| compound | symmetry | method | compression modulus [GPa] |
|---|---|---|---|
| TiMo intermetallic | Pm-3m, no. 221 | MACE-MPA-0 (machine-learned potential) | 127 |